- monoclinic magnesium carbodiimide (MgCN2) [C2/m]: r²SCAN lattice constant a 5.638 Å, lattice constant b 3.254 Å, lattice constant c 5.075 Å, density 2.472 g/cm³, mean distance to the nearest neighbour 1.467 Å, mean distance from C to its 2 nearest neighbours 1.226 Å
- orthorhombic ordered Zr0.5Ti1.5Pd [Amm2]: GGA-PBEsol longitudinal speed of sound in a polycrystal 5.483 km/s, transverse speed of sound in a polycrystal 2.778 km/s, elastic Debye temperature 363.7 K
- Mg2CuAgSb2 [P-4m2]: HSE density of states within about 0.4 eV of the Fermi level 0.092 states/eV per atom
- Mg2AsPS6 [R3]: DD-PBE0 calculated band gap 3.28 eV
- monoclinic GaLi2O4Sc [P2/m]: DD-PBE0 calculated band gap 6.59 eV
- NiAs-type scandium monotelluride [P6_3/mmc], uniaxial [11-20] strain of +1.5%: TM calculated band gap 0.00 eV
- Li [Im-3m], +2.4% uniaxial strain along [001], other dimensions held: r²SCAN mean distance to the nearest neighbour 3.036 Å, shortest distance from Li to its first shell of neighbours 3.036 Å, longest distance from Li to its first shell of neighbours 3.036 Å
- cubic C2InSnY6 [Fm-3m]: LDA volume 22.1 Å³/atom
- orthorhombic MoP3SnTa3 [Amm2], at the lattice parameters of Ta3MoAsP3: HSE density of states within about 0.2 eV of the Fermi level 0.293 states/eV per atom
- monoclinic TiZr5 [C2/m]: r²SCAN density of states within about 0.2 eV of the Fermi level 1.671 states/eV per atom
- 4H-carborundum, ε_biax = -3.6% in the (0001) plane: PBEsol+D3(BJ) energy relative to the unstrained cell 56.72 meV/atom, mean in-plane stress, positive in tension -25.50 GPa
- tetragonal SnTa2 [I4/mmm]: r²SCAN energy of formation -0.03 eV/atom